Simulation summary

DFT (r2SCAN) predicts that an O atom (bonded to 4 In; 2.64 Å from the defect) at an O vacancy (charge 0; the missing O was bonded to 3 In; nearest metals In at 1.9 Å, In at 2.1 Å, In at 2.4 Å, Ga at 3.3 Å and Ga at 3.6 Å) in low-density amorphous structure of InGaZnO4 at 4.75 grams per cubic centimetre (remark: not checked against measurements; a learned potential made the glass; with the core hole its sign may differ) has an initial-state O 1s binding-energy shift (relative to its element's mean in the defect-free film) of 0.45 eV and an initial-state O 1s binding-energy shift (relative to the same atom without the defect) of 0.54 eV.